DFT results

| Formula | Space group | Theory | Remark | Electron effective mass m* [m₀] |
|---|---|---|---|---|
| Br3 I3 In1 Na2 Sb1 | P1, No. 1 | r2SCAN meta-GGA | doubtful | 0.70 |